Pd$_{8}$Rh (I4/mmm), (110) slab, film 5.8 angstroms in thickness by r2SCAN+SOC => WF 5.06 eV
CuPt$_{4}$Co$_{3}$ (P4/mmm), (110) slab, film 3.8 angstroms in thickness by HISS (remark: doubtful: the cells may be in different spin or electronic states, so their differences needn't come from the stated change) => WF 5.10 eV
Y5Ir2 (C2/c), (001) surface, 10.6 Å film by DFT-PBEsol => WF 3.27 eV
ZnNi$_{2}$Y$_{3}$ (P4/mmm), (101) slab, film 12.9 angstroms in thickness by MS0 => WF 3.43 eV
InY$_{5}$Te$_{4}$, (001)-oriented film, ~9 Å thick, indexed on the ordered crystal's axes, outermost In replaced by Ga by BEEF-vdW => WF 3.35 eV
BaZrPd2Sb2 (P-3m1), (11-20) surface, 9.1 Å film by DFT-PBEsol => WF 3.64 eV
PdVNb$_{6}$ (I4/mmm), (100) slab, film 4.6 angstroms in thickness by DFT-r2SCAN => WF 4.27 eV
ScPt2Zn (I-4m2), (100) surface, 5.7 Å film by DFT-HSE06 => WF 4.36 eV